Na₃AuO [No. 221] by GGA-PBE → volume 20 Å³ per atom